According to r²SCAN+rVV10, In5Se5Br (space group Pmn2_1) has an electron effective mass me* along the a direction of 0.29 m₀, an electron effective mass along c of 0.44 m₀ and a me* along b of 1.5 m₀. According to r²SCAN shifted to the HSE06 gap, (H3O)LiSO4 (space group Pna2_1) has a direct absorption onset at α = 1 μm⁻¹ of 8.77 eV, a calculated absorption onset relative to the band gap of 1.08 eV, a direct absorption onset at α = 10 μm⁻¹ of 9.70 eV, an α_direct at λ = 589 nm of 0.00 per μm and an ideal solar cell efficiency for a 0.5 μm thick absorber with direct absorption only of 0.0 %. At the DFT-r2SCAN level, SrAl2O4 (space group C2) shows a VB1–VB2 splitting of 0.02 eV. At the r²SCAN+U level, CoAmO3 (space group C2/m) shows a theoretical density of 10.32 g/cc and a formation energy E_f calculated with spin–orbit coupling (SOC) of -2.183 eV atom⁻¹.